Relaxed structures from a DFT study of interstitial H near the interface of monoclinic ZrO2(001) on amorphous SiO2

They can include metastable forms and reference structures, such as a clean host or a free molecule. Learned potentials proposed many of the starting structures, and made any amorphous part.

A periodic cell (HO178Si39Zr50, charge +1), relaxed in r2SCAN:
268
Lattice="11.5549 0 0 0.1303 11.6515 0 0 0 26.6745" pbc="T T T"
O 10.607 1.859 0.12
O 0.562 4.121 0.062
O 2.922 8.703 0.105
O 8.041 8.916 0.117
O 3.492 11.417 0.073
O 1.192 6.808 0.212
O 6.245 4.185 0.317
O 2.819 2.298 0.503
O 9.765 5.361 0.55
O 0.621 9.393 0.505
O 7.526 0.284 0.62
Zr 5.758 11.493 0.669
O 5.503 7.07 0.793
Zr 3.573 6.823 1.01
Zr 10.11 9.084 0.996
Zr 0.82 2.256 1.248
Zr 7.858 4.527 1.25
Zr 9.214 0.791 1.411
Zr 4.795 3.209 1.382
Zr 0.165 5.635 1.597
Zr 2.457 10.185 1.557
Zr 6.899 8.048 1.679
O 1.231 0.324 1.802
O 8.414 2.72 1.847
O 3.694 4.919 1.791
O 5.953 9.817 1.914
O 10.776 7.43 2.052
O 5.534 1.471 2.372
O 10.228 10.788 2.433
O 7.831 6.219 2.486
O 0.939 3.82 2.568
O 3.343 8.451 2.6
O 10.931 1.761 2.774
O 1.77 6.328 2.824
O 8.72 8.733 2.754
O 3.928 11.059 2.793
O 6.378 4.048 2.856
O 3.567 2.861 3.242
O 8.201 0.557 3.299
O 10.423 5.159 3.252
O 1.269 9.815 3.284
O 5.953 7.644 3.522
Zr 0.241 0.007 3.691
Zr 7.232 2.32 3.724
Zr 2.681 4.65 3.734
Zr 9.605 7.034 3.751
Zr 4.915 9.435 3.776
Zr 4.033 1.068 4.04
Zr 1.817 8.011 4.148
Zr 8.772 10.398 4.12
Zr 10.969 3.39 4.179
Zr 6.402 5.741 4.192
O 1.983 0.777 4.454
O 4.395 5.419 4.526
O 6.754 10.096 4.517
O 8.961 3.03 4.583
O 11.358 7.587 4.632
O 5.923 1.335 5.07
O 1.328 3.669 5.136
O 10.653 10.643 5.093
O 8.304 5.982 5.16
O 3.696 8.319 5.199
O 11.272 1.479 5.383
O 6.696 3.813 5.442
O 9.072 8.455 5.436
O 4.454 10.811 5.39
O 2.119 6.125 5.456
O 3.642 2.096 5.933
O 1.401 9.078 5.945
O 10.6 4.459 5.995
O 8.375 11.45 5.96
O 6.03 6.672 6.098
Zr 1.632 1.753 6.327
Zr 6.371 11.055 6.346
Zr 8.577 4.093 6.409
Zr 3.99 6.415 6.427
Zr 10.979 8.692 6.402
Zr 10.012 0.424 6.755
Zr 5.382 2.773 6.75
Zr 0.8 5.119 6.814
Zr 7.787 7.412 6.831
Zr 3.167 9.732 6.778
O 2.213 11.547 7.103
O 4.446 4.584 7.205
O 6.835 9.219 7.184
O 9.147 2.296 7.274
O 11.468 6.935 7.333
O 6.291 1.076 7.718
O 10.989 10.374 7.71
O 1.666 3.408 7.758
O 8.658 5.72 7.832
O 4.06 8.037 7.829
O 0.142 1.296 7.995
O 4.865 10.607 7.992
O 7.114 3.65 8.064
O 2.493 5.975 8.1
O 9.468 8.255 8.131
O 2.019 9.36 8.546
O 8.894 0.071 8.584
O 4.309 2.445 8.586
O 11.222 4.754 8.686
O 6.723 7.098 8.752
Zr 1.143 11.2 8.93
Zr 8.009 1.888 8.987
Zr 3.372 4.252 9.028
Zr 5.742 8.895 9.018
Zr 10.353 6.59 9.159
Zr 4.77 0.608 9.335
Zr 0.178 2.931 9.405
Zr 9.478 9.917 9.43
Zr 7.18 5.266 9.479
Zr 2.538 7.625 9.51
O 2.775 0.213 9.747
O 7.488 9.592 9.839
O 5.172 4.921 9.939
O 9.759 2.271 10.13
O 0.548 7.204 10.059
O 6.661 0.855 10.332
O 2.032 3.22 10.348
O 11.35 10.272 10.316
O 0.542 1.048 10.532
O 9.044 5.458 10.483
O 4.452 7.814 10.475
O 7.448 3.334 10.609
O 5.211 10.312 10.603
O 2.882 5.645 10.683
O 9.824 8.038 10.882
O 4.375 1.653 11.132
O 2.13 8.978 11.165
O 11.335 3.919 11.315
O 9.061 11.045 11.252
Zr 2.366 1.224 11.594
O 6.778 6.207 11.61
Zr 10.649 0.279 11.748
Zr 9.294 3.711 11.697
Zr 4.77 5.968 11.701
Zr 7.131 10.559 11.71
Zr 0.167 8.41 11.822
Zr 6.191 2.244 11.858
Zr 3.889 9.548 11.993
Zr 1.571 4.645 12.069
O 3.047 11.24 12.448
Zr 8.491 7.119 12.479
O 7.615 8.862 12.517
O 5.053 3.889 12.571
O 1.499 6.952 12.585
O 2.572 2.933 12.91
O 11.23 10.23 12.893
O 7.268 0.732 12.977
O 9.707 1.726 13.012
O 0.691 0.688 13.083
O 4.012 7.787 13.118
O 7.668 3.154 13.159
O 9.482 5.062 13.175
O 5.516 10.638 13.164
O 3.314 5.435 13.311
O 10.618 7.23 13.334
Si 4.026 3.142 13.612
Si 2.728 6.912 13.642
O 4.778 1.622 13.684
O 0.502 4.886 13.707
Si 8.267 1.777 13.775
Si 10.72 5.706 14.031
Si 0.73 11.013 14.047
O 1.61 9.558 14.107
Si 5.014 0.073 14.305
O 8.134 6.97 14.471
O 3.876 11.11 15.049
O 3.936 3.598 15.114
O 10.678 11.07 15.123
O 2.242 7.282 15.152
O 1.286 0.034 15.449
O 8.174 1.698 15.4
O 6.08 0.266 15.493
Si 1.591 8.715 15.522
O 10.544 5.475 15.627
H 10.671 0.2 15.688
O 8.963 9.119 15.759
Si 8.232 7.645 15.911
O 11.572 8.695 15.927
Si 10.367 9.734 16.162
Si 2.745 11.115 16.177
Si 6.843 1.392 16.349
O 6.772 7.849 16.537
O 5.951 2.737 16.577
Si 4.56 3.599 16.591
O 2.434 9.564 16.607
O 4.743 5.158 16.951
O 9.055 6.87 17.097
Si 10.336 5.886 17.175
O 3.121 0.307 17.433
O 3.417 2.948 17.521
O 10.408 10.438 17.586
O 0.096 6.678 17.698
O 4.554 7.753 17.736
O 7.197 0.747 17.787
Si 6.062 8.364 17.882
O 6.319 9.956 17.935
Si 4.166 6.2 18.057
O 2.578 6.054 18.22
Si 2.955 1.64 18.334
O 10.13 4.681 18.276
O 1.404 1.716 18.753
Si 7.052 11.127 18.788
Si 1.168 6.444 18.887
Si 10.132 10.681 19.172
O 6.629 7.778 19.294
O 4.921 5.769 19.417
O 8.522 10.72 19.377
O 10.745 0.405 19.557
O 3.955 1.553 19.576
O 1.325 7.804 19.726
Si 10.776 4.414 19.776
O 0.61 5.253 19.83
Si 0.331 1.487 19.948
O 10.832 9.48 20
O 6.013 11.432 19.986
O 11.09 2.872 20.107
Si 6.134 6.514 20.177
O 7.381 5.524 20.383
O 1.809 10.236 20.515
Si 0.729 9.018 20.581
Si 4.809 0.768 20.688
O 9.802 4.897 20.972
O 1.162 1.008 21.274
O 5.752 1.828 21.444
O 3.674 0.016 21.604
Si 8.332 5.039 21.599
O 5.522 6.918 21.63
Si 2.201 11.346 21.651
O 7.743 3.605 22.148
O 5.242 4.294 22.076
O 0.554 8.585 22.132
Si 6.227 3.045 22.377
Si 5.079 5.784 22.701
O 8.329 6.188 22.765
O 1.74 10.708 23.091
O 3.583 5.908 23.234
Si 0.777 9.43 23.494
O 6.049 2.457 23.886
O 6.054 5.895 23.99
Si 7.469 6.639 24.081
O 10.905 9.909 24.056
O 7.236 8.217 24.321
O 10.224 0.706 24.412
O 1.735 4.693 24.426
O 11.343 3.002 24.486
O 3.545 1.442 24.635
O 8.394 10.484 24.563
Si 3.243 5.189 24.654
O 1.381 8.483 24.656
O 10.818 5.532 24.824
Si 4.831 2.432 24.931
Si 9.916 10.863 24.883
O 4.185 3.905 24.993
Si 0.35 4.382 25.127
Si 11.2 1.624 25.274
Si 7.389 9.475 25.349
O 8.246 6.066 25.392
O 1.144 1.065 25.723
O 3.47 6.204 25.837
Si 9.797 6.257 25.844
O 6.048 10.258 25.772
Si 2.779 1.093 26.025
O 10.242 7.772 26.076
Si 1.42 8.29 26.256
O 5.282 1.843 26.393
O 10.07 10.861 26.504

A periodic cell (HO178Si39Zr50, charge +1), relaxed in r2SCAN:
268
Lattice="11.5549 0 0 0.1303 11.6515 0 0 0 26.6745" pbc="T T T"
O 10.602 1.855 0.12
O 0.557 4.114 0.064
O 2.92 8.696 0.103
O 8.04 8.911 0.118
O 3.487 11.409 0.073
O 1.193 6.8 0.221
O 6.238 4.176 0.317
O 2.814 2.29 0.505
O 0.62 9.386 0.502
O 7.523 0.286 0.613
O 9.767 5.354 0.559
Zr 5.758 11.488 0.657
O 5.505 7.064 0.792
Zr 3.574 6.818 1.008
Zr 10.109 9.08 0.993
Zr 0.816 2.254 1.246
Zr 7.852 4.527 1.244
Zr 9.211 0.788 1.405
Zr 4.788 3.203 1.379
Zr 0.163 5.629 1.598
Zr 2.454 10.181 1.552
Zr 6.899 8.047 1.676
O 1.226 0.319 1.8
O 8.413 2.722 1.847
O 3.691 4.916 1.794
O 5.952 9.818 1.914
O 10.776 7.428 2.054
O 5.532 1.471 2.374
O 10.225 10.788 2.43
O 7.83 6.218 2.485
O 0.939 3.817 2.57
O 3.342 8.45 2.599
O 10.931 1.76 2.779
O 1.768 6.326 2.829
O 8.719 8.732 2.754
O 3.922 11.058 2.794
O 6.378 4.05 2.857
O 3.567 2.862 3.244
O 8.195 0.556 3.292
O 10.423 5.158 3.259
O 1.267 9.813 3.283
O 5.95 7.644 3.519
Zr 0.245 0.008 3.688
Zr 7.234 2.322 3.72
Zr 2.682 4.65 3.734
Zr 9.606 7.034 3.75
Zr 4.913 9.437 3.771
Zr 4.034 1.068 4.036
Zr 1.817 8.01 4.144
Zr 8.775 10.4 4.111
Zr 10.971 3.391 4.18
Zr 6.403 5.744 4.189
O 1.983 0.786 4.452
O 4.396 5.422 4.528
O 6.755 10.093 4.519
O 8.963 3.026 4.59
O 11.358 7.587 4.633
O 5.924 1.341 5.069
O 1.329 3.674 5.139
O 10.651 10.649 5.082
O 8.303 5.986 5.159
O 3.696 8.324 5.198
O 11.277 1.485 5.395
O 6.699 3.821 5.443
O 9.072 8.46 5.438
O 4.456 10.816 5.387
O 2.119 6.13 5.458
O 3.644 2.101 5.936
O 1.401 9.079 5.942
O 8.377 11.465 5.948
O 10.601 4.467 5.997
O 6.03 6.687 6.095
Zr 1.637 1.759 6.331
Zr 6.377 11.06 6.336
Zr 8.58 4.102 6.409
Zr 3.99 6.428 6.422
Zr 10.981 8.696 6.399
Zr 10.011 0.432 6.748
Zr 5.384 2.785 6.744
Zr 0.801 5.125 6.815
Zr 7.785 7.421 6.828
Zr 3.162 9.742 6.771
O 2.199 11.549 7.091
O 4.455 4.598 7.205
O 6.848 9.235 7.197
O 9.161 2.312 7.288
O 11.47 6.941 7.341
O 6.299 1.087 7.713
O 10.983 10.386 7.682
O 1.67 3.415 7.761
O 8.657 5.733 7.828
O 4.059 8.05 7.831
O 0.142 1.301 8.026
O 4.871 10.618 7.984
O 7.12 3.66 8.067
O 2.497 5.985 8.096
O 9.467 8.259 8.137
O 2.018 9.373 8.543
O 8.876 0.077 8.571
O 4.323 2.463 8.584
O 11.225 4.757 8.694
O 6.719 7.11 8.753
Zr 1.139 11.206 8.937
Zr 8.019 1.901 8.989
Zr 3.387 4.273 9.023
Zr 5.738 8.906 9.024
Zr 10.357 6.603 9.17
Zr 4.799 0.618 9.307
Zr 0.183 2.942 9.414
Zr 9.46 9.926 9.41
Zr 7.19 5.281 9.476
Zr 2.542 7.635 9.507
O 2.789 0.254 9.708
O 5.182 4.94 9.949
O 7.469 9.602 9.867
O 0.551 7.212 10.069
O 9.768 2.252 10.158
O 11.307 10.315 10.247
O 6.667 0.873 10.335
O 2.042 3.25 10.346
O 9.053 5.457 10.464
O 4.451 7.836 10.484
O 0.569 1.062 10.607
O 7.459 3.35 10.613
O 5.183 10.338 10.604
O 2.89 5.671 10.675
O 9.831 8.056 10.907
O 4.397 1.671 11.108
O 2.121 8.991 11.148
O 9.045 11.079 11.244
O 11.341 3.927 11.323
Zr 2.446 1.27 11.535
O 6.788 6.24 11.633
Zr 10.593 0.324 11.727
Zr 9.294 3.741 11.706
Zr 4.778 6.002 11.701
Zr 7.107 10.585 11.72
Zr 0.18 8.424 11.836
Zr 6.206 2.277 11.867
Zr 3.847 9.595 12.003
Zr 1.573 4.686 12.06
O 2.893 11.26 12.442
Zr 8.484 7.164 12.542
O 5.039 3.901 12.568
O 1.501 6.956 12.585
O 7.616 8.916 12.561
O 11.43 10.36 12.716
O 2.552 2.948 12.918
O 7.269 0.763 12.977
O 9.696 1.778 13.016
O 3.981 7.84 13.127
O 5.459 10.698 13.137
O 7.66 3.186 13.166
O 9.492 5.096 13.174
O 3.326 5.464 13.305
O 0.56 0.819 13.351
O 10.629 7.261 13.371
Si 4.012 3.17 13.621
O 4.753 1.645 13.676
O 0.5 4.892 13.703
Si 2.722 6.933 13.661
Si 8.257 1.808 13.797
H 0.524 1.573 13.955
Si 10.727 5.726 14.054
O 1.482 9.494 14.185
Si 0.564 10.938 14.225
Si 4.979 0.102 14.316
O 8.143 6.986 14.509
O 10.658 10.803 14.991
O 3.828 11.141 15.028
O 3.909 3.612 15.125
O 2.231 7.245 15.175
O 8.135 1.737 15.409
O 6.061 0.27 15.485
O 1.38 11.639 15.54
O 10.556 5.451 15.64
Si 1.557 8.662 15.607
O 8.969 9.042 15.944
Si 8.23 7.595 15.995
O 11.588 8.623 16.128
Si 10.39 9.742 16.181
Si 2.737 11.081 16.206
Si 6.822 1.388 16.361
O 5.91 2.72 16.591
Si 4.523 3.582 16.612
O 6.744 7.777 16.572
O 2.496 9.516 16.611
O 4.716 5.134 16.985
O 8.99 6.711 17.143
Si 10.32 5.802 17.208
O 3.147 0.268 17.456
O 3.373 2.911 17.517
O 10.424 10.494 17.593
O 11.621 6.596 17.748
O 7.172 0.728 17.788
O 4.531 7.731 17.773
Si 6.043 8.338 17.903
O 6.308 9.929 17.93
Si 4.147 6.179 18.093
O 10.149 4.579 18.296
O 2.562 6.02 18.255
Si 2.943 1.599 18.35
O 1.396 1.654 18.78
Si 7.049 11.098 18.782
Si 1.15 6.399 18.927
Si 10.129 10.668 19.165
O 6.614 7.769 19.321
O 4.914 5.75 19.448
O 8.512 10.697 19.376
O 10.727 0.373 19.643
O 3.954 1.545 19.588
O 1.309 7.768 19.747
Si 10.785 4.359 19.809
O 0.611 5.21 19.88
Si 0.332 1.44 19.989
O 10.816 9.448 19.988
O 6.007 11.406 19.98
O 11.111 2.832 20.173
Si 6.131 6.5 20.196
O 7.378 5.508 20.398
O 1.799 10.203 20.525
Si 0.705 8.993 20.581
Si 4.808 0.74 20.688
O 9.796 4.864 20.985
O 1.181 0.976 21.309
O 5.748 1.798 21.456
Si 8.329 5.013 21.608
O 3.813 11.624 21.603
O 5.529 6.9 21.654
Si 2.211 11.305 21.66
O 5.237 4.271 22.088
O 0.527 8.567 22.137
O 7.737 3.579 22.155
Si 6.222 3.019 22.379
Si 5.079 5.761 22.712
O 8.326 6.156 22.784
O 1.76 10.665 23.104
O 3.581 5.89 23.24
Si 0.776 9.404 23.495
O 6.045 2.441 23.893
O 6.048 5.869 24.008
Si 7.462 6.615 24.091
O 10.915 9.901 24.074
O 7.233 8.196 24.327
O 10.216 0.7 24.413
O 1.729 4.686 24.431
O 11.336 2.996 24.487
O 3.539 1.431 24.636
O 8.396 10.467 24.56
Si 3.238 5.176 24.658
O 1.373 8.448 24.656
O 10.811 5.524 24.829
Si 4.825 2.42 24.932
Si 9.915 10.854 24.883
O 4.176 3.891 25.007
Si 0.343 4.374 25.128
Si 11.194 1.617 25.272
Si 7.388 9.46 25.345
O 8.238 6.052 25.412
O 1.137 1.059 25.724
O 3.467 6.193 25.842
O 6.049 10.247 25.769
Si 9.793 6.248 25.85
Si 2.772 1.085 26.024
O 10.238 7.762 26.082
Si 1.418 8.278 26.256
O 5.274 1.831 26.395
O 10.064 10.858 26.506

A periodic cell (HO178Si39Zr50, charge -1), relaxed in r2SCAN:
268
Lattice="11.5549 0 0 0.1303 11.6515 0 0 0 26.6745" pbc="T T T"
O 0.543 4.111 0.049
O 10.593 1.841 0.098
O 2.895 8.701 0.085
O 8.016 8.9 0.1
O 3.476 11.406 0.061
O 1.181 6.795 0.199
O 6.218 4.185 0.301
O 2.792 2.285 0.496
O 9.739 5.342 0.532
O 0.593 9.378 0.492
O 7.5 0.259 0.619
Zr 5.729 11.477 0.679
O 5.477 7.059 0.776
Zr 3.546 6.814 0.986
Zr 10.082 9.071 0.982
Zr 0.797 2.244 1.237
Zr 7.832 4.513 1.234
Zr 9.193 0.777 1.4
Zr 4.776 3.205 1.389
Zr 2.434 10.173 1.55
Zr 0.144 5.624 1.589
Zr 6.875 8.03 1.67
O 1.208 0.311 1.782
O 8.386 2.702 1.81
O 3.66 4.912 1.76
O 5.93 9.798 1.898
O 10.748 7.416 2.024
O 5.513 1.453 2.368
O 10.207 10.771 2.411
O 7.808 6.203 2.468
O 0.92 3.804 2.554
O 3.322 8.434 2.58
O 8.696 8.719 2.731
O 10.909 1.748 2.756
O 6.352 4.033 2.835
O 1.743 6.317 2.812
O 3.913 11.047 2.772
O 3.557 2.86 3.233
O 10.415 5.156 3.239
O 8.195 0.553 3.291
O 1.256 9.808 3.272
O 5.936 7.634 3.509
Zr 0.224 0.001 3.684
Zr 7.213 2.312 3.717
Zr 2.658 4.645 3.732
Zr 9.585 7.027 3.741
Zr 4.893 9.425 3.772
Zr 4.016 1.058 4.036
Zr 1.803 8 4.149
Zr 8.749 10.382 4.111
Zr 10.954 3.381 4.175
Zr 6.382 5.727 4.188
O 1.965 0.771 4.43
O 8.941 3.051 4.528
O 4.375 5.411 4.502
O 6.727 10.095 4.485
O 11.339 7.591 4.598
O 5.91 1.327 5.05
O 1.32 3.666 5.121
O 8.29 5.978 5.138
O 10.636 10.641 5.066
O 3.684 8.315 5.186
O 11.26 1.477 5.366
O 6.676 3.806 5.413
O 2.106 6.123 5.442
O 9.051 8.449 5.404
O 4.434 10.808 5.374
O 3.625 2.081 5.914
O 1.384 9.063 5.934
O 8.355 11.402 5.947
O 10.587 4.431 5.983
O 6.014 6.647 6.081
Zr 1.615 1.743 6.331
Zr 6.348 11.038 6.345
Zr 8.556 4.085 6.397
Zr 3.972 6.403 6.432
Zr 10.955 8.682 6.393
Zr 9.989 0.416 6.743
Zr 5.365 2.765 6.743
Zr 0.79 5.106 6.822
Zr 7.771 7.4 6.827
Zr 3.148 9.725 6.786
O 6.795 9.193 7.142
O 2.195 11.541 7.083
O 9.063 2.255 7.165
O 4.433 4.574 7.186
O 11.444 6.92 7.286
O 6.257 1.058 7.683
O 1.665 3.386 7.739
O 10.974 10.362 7.68
O 8.648 5.701 7.807
O 4.046 8.023 7.815
O 0.123 1.287 7.989
O 7.089 3.646 8.036
O 4.845 10.591 7.986
O 2.491 5.957 8.091
O 9.448 8.247 8.081
O 2.02 9.364 8.542
O 8.895 0.082 8.556
O 4.298 2.441 8.563
O 11.246 4.752 8.662
O 6.721 7.086 8.734
Zr 1.12 11.204 8.941
Zr 7.987 1.894 8.965
Zr 3.366 4.246 9.042
Zr 5.729 8.88 9.025
Zr 10.333 6.577 9.147
Zr 4.752 0.609 9.335
Zr 0.172 2.927 9.416
Zr 9.467 9.914 9.407
Zr 7.17 5.249 9.494
Zr 2.543 7.628 9.531
O 2.746 0.225 9.73
O 7.468 9.61 9.774
O 9.729 2.465 9.903
O 5.155 4.905 9.941
O 0.562 7.157 9.994
O 6.641 0.858 10.291
O 2.043 3.208 10.339
O 11.365 10.209 10.255
O 9.036 5.446 10.455
O 4.479 7.798 10.463
O 0.485 1 10.6
O 7.417 3.322 10.589
O 5.203 10.316 10.603
O 2.88 5.647 10.703
O 9.796 7.99 10.796
O 4.357 1.654 11.11
O 2.166 8.946 11.176
O 9.059 11.034 11.186
O 11.354 3.916 11.306
Zr 2.347 1.217 11.602
O 6.769 6.162 11.598
Zr 9.297 3.644 11.667
Zr 4.762 5.955 11.732
Zr 7.129 10.561 11.694
Zr 0.141 8.338 11.794
Zr 6.184 2.228 11.871
Zr 10.851 11.638 11.893
Zr 3.916 9.574 12.026
Zr 1.579 4.636 12.1
O 7.585 8.822 12.423
O 3.084 11.257 12.442
Zr 8.495 7.093 12.458
O 5.039 3.882 12.615
O 1.5 6.962 12.646
O 9.727 1.693 12.773
O 11.078 9.92 12.777
O 7.304 0.707 12.874
O 2.577 2.913 12.88
O 7.701 3.095 13.107
O 4.045 7.788 13.106
O 0.718 0.628 13.217
O 9.448 4.989 13.154
O 5.578 10.669 13.209
O 10.589 7.129 13.263
O 3.312 5.464 13.353
Si 4.019 3.081 13.64
O 4.823 1.61 13.679
Si 8.356 1.708 13.689
O 0.484 4.84 13.713
Si 2.748 6.954 13.674
Si 10.68 5.636 14.01
O 1.642 9.874 14.314
Si 5.24 0.118 14.426
O 8.173 7.014 14.444
Si 0.901 11.359 14.538
O 3.716 3.508 15.122
O 2.311 7.46 15.153
O 4.121 11.119 15.208
O 10.961 11.105 15.154
O 8.432 1.593 15.255
O 6.345 0.457 15.497
O 10.495 5.43 15.605
Si 1.658 8.875 15.616
O 9.109 9.181 15.62
O 1.646 0.381 15.738
Si 8.337 7.756 15.858
O 0.12 8.758 16.087
Si 10.477 9.876 16.107
O 5.825 2.735 16.434
Si 3.029 11.195 16.37
Si 7.156 1.669 16.492
Si 4.48 3.563 16.546
O 6.873 7.955 16.491
O 2.544 9.67 16.725
O 4.628 5.158 16.811
Si 10.345 5.899 17.144
O 9.138 6.967 17.057
H 8.021 2.671 17.18
O 3.399 2.976 17.605
O 0.171 6.596 17.622
O 10.296 10.439 17.595
O 3.444 0.295 17.673
O 4.626 7.691 17.697
O 7.039 0.707 17.863
Si 6.122 8.322 17.86
Si 4.191 6.153 17.999
O 6.255 9.9 18.038
O 10.097 4.745 18.295
O 2.621 6.077 18.299
Si 3.05 1.66 18.454
O 1.471 1.584 18.787
Si 6.974 11.12 18.831
Si 1.174 6.447 18.872
O 6.716 7.647 19.229
Si 10.052 10.694 19.161
O 5.01 5.635 19.298
O 8.453 10.718 19.447
O 10.703 0.403 19.569
O 1.259 7.83 19.686
O 3.967 1.718 19.772
Si 10.783 4.418 19.756
O 0.601 5.28 19.84
Si 0.324 1.452 19.923
O 11.14 2.876 20.023
O 10.772 9.504 20.014
O 5.919 11.383 20.049
Si 6.179 6.4 20.097
O 7.411 5.414 20.388
O 1.766 10.238 20.528
Si 0.668 9.032 20.558
Si 4.793 0.763 20.772
O 9.836 4.835 21.008
O 1.099 1.003 21.305
O 5.508 6.821 21.53
O 5.808 1.715 21.596
Si 8.362 4.985 21.615
O 3.618 0.015 21.653
Si 2.149 11.347 21.664
O 5.26 4.216 22.08
O 0.516 8.57 22.114
O 7.777 3.569 22.217
Si 6.265 2.995 22.435
Si 5.079 5.727 22.641
O 8.335 6.173 22.751
O 1.687 10.697 23.104
O 3.584 5.854 23.185
Si 0.732 9.409 23.476
O 6.04 5.895 23.938
O 6.087 2.49 23.975
O 10.856 9.877 24.045
Si 7.457 6.631 24.051
O 7.222 8.209 24.302
O 10.213 0.69 24.394
O 1.718 4.706 24.417
O 11.343 2.986 24.471
O 3.55 1.444 24.638
Si 3.234 5.192 24.629
O 1.339 8.462 24.641
O 8.358 10.488 24.556
O 10.792 5.51 24.81
Si 9.886 10.851 24.867
Si 4.825 2.441 24.96
O 4.157 3.905 25.011
Si 0.336 4.372 25.114
Si 11.192 1.606 25.255
Si 7.36 9.466 25.338
O 8.22 6.055 25.371
O 1.135 1.045 25.698
O 3.46 6.235 25.789
Si 9.771 6.24 25.829
O 6.019 10.245 25.766
Si 2.766 1.083 26.016
O 10.219 7.753 26.059
Si 1.393 8.279 26.241
O 5.255 1.838 26.421
O 10.044 10.85 26.486
